DFT results

compound; space group; system; theory; remark; result; lab value
B20 RuGe; P213; -; DFT-PBEsol; -; average volume per atom 14.1 A^3/atom; -
As1 Ba3 Bi1; P6₃/mmc; -; PET-OMat-S (machine-learned potential); doubtful: it relaxed to a cell whose proportions differ from the given one's by over 8%; average volume per atom 42.9 A^3/atom; -
CaCu5-type YCo₅; -; -; SCAN; -; "density of states within about 0.2 eV of the Fermi energy 1.125 states/eV per atom; spin polarisation in the vicinity of the Fermi level -77.23 %; largest single-site spin moment (m_max) 1.739 μ_B"; ordered moment 1.77 μB (CaCu5 type, for Co, 2c site, neutron diffraction)
Ga1 Se2 Tl1; I222; [010] axis strained uniaxially by +3%; DFT-PBE; -; "maximum first-shell Ga–neighbour separation r_max 4.076 Å; ⟨ε_⊥⟩ -0.872 %"; -
Ga1 In2 N4 Y1; Pmm2; -; PET-OMat-S (machine-learned potential); -; min. optical phonon freq. at Γ (imag. as negative) -189.0 cm^-1; -
Cd1 Te2 Zn1; P6₃mc; -; AM05; -; calculated lowest direct bandgap 0.852 eV; -
Al1 Ga1 N2; P3m1; -0.5% biaxial strain parallel to (0001); DFT-PBEsol; -; lattice strain perpendicular to the (0001) planes 0.254 %; -
NaCrO2; C2/m; -; DFT-PBEsol; -; "minimum first-shell coordination distance d_min of Cr 2.002 Å; maximum first-shell Cr–neighbour separation r_max 2.003 Å"; -